Calculated properties

According to r2SCAN+SOC, tetragonal intermetallic Zn5AuCu2 in I4/mmm, No. 139 has an average volume per atom of 13.6 Å³ per atom.